Calculated properties

Task: estimate the r2SCAN result for the trigonal Pt3TcB(10-10) surface (#156).
Answer: surface energy 1.4 J/m²

Task: estimate the r2SCAN result for the (101) surface of SrCa2SnO (P4/mmm).
Answer: surface energy 0.9 J/m²

Task: estimate the r2SCAN result for the (010) surface of ScOF (Pca21).
Answer: surface energy 0.9 J/m²

Task: estimate the r2SCAN result for the (10-12) surface of LiLa2CCl2 (P-3m1).
Answer: surface energy 0.5 J/m²

Task: estimate the r2SCAN result for the rhombohedral Bi2Pb7Te10(0001) surface (#166).
Answer: surface energy 0.1 J/m²

Q: What does r2SCAN+rVV10 give for the tetragonal InNi6Te2(001) surface (#107)?
A: The surface energy is 0.6 J/m².

Q: What does r2SCAN give for the tetragonal PbZr2(001) surface (#139)?
A: The surface energy is 1.1 J/m².

Q: What does r2SCAN+rVV10 give for the hexagonal MgBa3Te2S3(21-30) surface (#193)?
A: The surface energy is 0.5 J/m².

Task: estimate the r2SCAN result for the tetragonal Co4W2K3As6(001) surface (#119).
Answer: surface energy 0.4 J/m²

Q: What does r2SCAN give for the trigonal Al4NiCaSi2(10-11) surface (#164) (spin polarisation off)?
A: The surface energy is 1.2 J/m².

Task: estimate the r2SCAN+rVV10 result for the (001) surface of BiOBr2 (I4/mmm).
Answer: surface energy 0.1 J/m²

Q: What does r2SCAN+rVV10 give for the WC-type TaAs(10-10) surface?
A: The surface energy is 2.7 J/m².

Task: estimate the r2SCAN result for the orthorhombic PtEr(101) surface (#62).
Answer: surface energy 1.4 J/m²

Q: What does r2SCAN give for the orthorhombic PbNi2Sc2(111) surface (#65) (spin polarisation off)?
A: The surface energy is 1.2 J/m².

Q: What does r2SCAN give for the cubic PbAuTh(331) surface (#216)?
A: The surface energy is 0.9 J/m².

Q: What does r2SCAN give for the (0001) surface of SiB3CP3 (P3m1) (remark: may be polar)?
A: The surface energy is 2.9 J/m².

Task: estimate the PBE result for the D0a Ni3Nb(100) surface (spin polarisation off).
Answer: surface energy 2.5 J/m²

Q: What does r2SCAN give for the tetragonal GaAuPt2(001) surface (#123)?
A: The surface energy is 1.3 J/m².

Q: What does r2SCAN+rVV10 give for the WC-type ZrTe(20-21) surface?
A: The surface energy is 1.4 J/m².

Q: What does r2SCAN give for the (112) surface of NbP (I41md)?
A: The surface energy is 2.2 J/m².

Task: estimate the r2SCAN+rVV10 result for the tetragonal MoPa2(001) surface (#140).
Answer: surface energy 1.9 J/m²

Task: estimate the r2SCAN+rVV10 result for the tetragonal InAu4CsS4(100) surface (#137).
Answer: surface energy 0.5 J/m²

Q: What does r2SCAN give for the rhombohedral TaAl3Li2O8(01-12) surface (#166)?
A: The surface energy is 1.4 J/m².

Task: estimate the r2SCAN result for the defect chalcopyrite Ga2ZnTe4(100) surface.
Answer: surface energy 0.4 J/m²